Compound, Symmetry, Case, Method, Result, measured
BiCu3SnS4, Pbca, -, r2SCAN+rVV10, density 6.10 g/cm³; energy above competing phases 39 meV/atom; cohesive energy 3.76 eV/atom, -
CuTcN2, P-6m2, -, DFT (r2SCAN), density 7.48 g/cm³; cohesive energy 5.04 eV/atom, -
cobalt tetrafluoride, P21/c, -, r2SCAN+U, density 3.65 g/cm³; energy above competing phases 15 meV/atom, -
TaNb3Be4B4, P-6m2, -, DFT (r2SCAN), density 7.45 g/cm³; energy above competing phases 0 meV/atom; cohesive energy 6.32 eV/atom; states at Fermi level 0.07 per eV per atom, -
Ca3Fe4Sn12Sb, Ama2, -, DFT (r2SCAN), density 6.74 g/cm³; cohesive energy 3.43 eV/atom; states at Fermi level 0.449 per eV per atom, -
Y2Ni2O5, Pmc21, -, r2SCAN+U, density 6.14 g/cm³; energy above competing phases 96 meV/atom, -
MgSbTe, Cm, -, r2SCAN+rVV10, density 4.66 g/cm³; energy above competing phases 220 meV/atom; cohesive energy 2.84 eV/atom, -
BiRuTaO7, P1, no spin, r2SCAN+rVV10, density 8.06 g/cm³; cohesive energy 5.52 eV/atom; states at Fermi level 0.496 per eV per atom, -
LaRhB, Pnma, -, DFT (r2SCAN), density 7.49 g/cm³; energy above competing phases 205 meV/atom; cohesive energy 5.73 eV/atom; states at Fermi level 0.54 per eV per atom, -
LiAgGeO2, P1, -, DFT (r2SCAN), density 6.43 g/cm³; energy above competing phases 45 meV/atom, -
bismuth tungstate, Fmm2, -, r2SCAN+rVV10, density 9.46 g/cm³; cohesive energy 5.29 eV/atom, Bi2WO6 (Pca21): density = 9.5 g/cm³
Y2Sc3Ni3, Pbcm, -, DFT (r2SCAN), density 5.05 g/cm³; energy above competing phases 63 meV/atom; cohesive energy 4.57 eV/atom; states at Fermi level 1.09 per eV per atom, -